Calculated properties

crystal & system & theory & remark & net Rh gain per ALD cycle at a substrate temperature of 200 °C [atoms/nm²] & net Rh gain per ALD cycle at a substrate temperature of 300 °C [atoms/nm²] & net Rh gain per ALD cycle at a substrate temperature of 400 °C [atoms/nm²] \\
\hline
Rh thermal ALD process [RhCl(CO)$_{2}$]2/NH$_{3}$ on Rh(100) & doses: 10 Pa for 2 s then 100 Pa for 10 s, with 5 s purges & a mean-field microkinetic model on optB88-vdW//rev-vdW-DF2 (worse than guessing on published processes) & this model missed its lab check; depends on steps whose barriers are unknown; the model has no sink for the precursor's carbon, so any that stays limits growth; saturation is unsure, as dense layers rebuild the surface; unlimited, CVD-like growth from an endless supply of gas & 1.5 & 65 & 1900 \\